Arsenic substituting for gallium in GaP (charge -1, spin 1/2, about C3v symmetry, nucleus: P with 4 Ga at 2.35 to 2.36 Å, 5.39 Å from the atom with the most spin, mean of 3 alike) was studied in hybrid DFT (HSE06) (remark: the isotropic part lacks core polarization), where its isotropic component of the phosphorus-31 hyperfine tensor equals 49.5 MHz and its ³¹P anisotropic hyperfine coupling constant b (A∥ = a + 2b) equals 3.16 MHz.

Within hybrid DFT (HSE06), O on P's site next to O on P's site in zinc-blende InP [F-43m] (charge +1, spin 1/2, about Cs symmetry, nucleus: P with 4 In at 2.56 to 2.63 Å, 4.46 Å from the atom with the most spin, mean of 2 alike) (remark: this charge is never the stable one; the isotropic part lacks core polarization) is found to have an isotropic component of the phosphorus-31 hyperfine tensor of 35.7 MHz and a ³¹P anisotropic hyperfine coupling constant b (A∥ = a + 2b) of 5.29 MHz.